DFT results

According to HSE, YScO₃ [R3̄c] has a theoretical VBM–CBM gap of 5.44 eV. Experimentally, YScO3 (amorphous) has a band gap of 6.0 eV (film). According to Tersoff (force field), Ge3Si [P-6m2] (+2% uniaxial strain along [0001]) has an atomic volume of 22.2 A^3/atom. At the PET-OMAD-S+D3(BJ) (machine-learned potential) level, InGaAlP₃ [Cm] shows an atomic volume of 21.3 A^3/atom. According to r²SCAN, ordered In₀.₄Ga₀.₄Al₀.₂As [Cm] has a shortest In–neighbor distance in the first coordination shell of 2.604 Å and a longest In–neighbour distance in the first coordination sphere of 2.640 Å.